Simulation summary

Crystal  Space group  Theory  V/N [Å³/atom]
rhombohedral Ni6Pd  R-3m  MACE-MPA-0 (machine-learned potential)  12
trigonal Co4TaW  P-3m1  SevenNet-l3i5 (machine-learned potential)  12
TaMn2S6  C2/m  r2SCAN+rVV10  19
trigonal Al3Cu2  P-3m1  CHGNet 0.3.0 (machine-learned potential)  15
orthorhombic Co4Ge3Hf2Si  Amm2  HSE06 hybrid DFT  14
orthorhombic BiBrCa4Te2  Cccm  r2SCAN meta-GGA  32
rhombohedral MgSbSe3  R-3  PBEsol+D3  26
rhombohedral BaLu4O9Sr2  R32  r2SCAN meta-GGA  16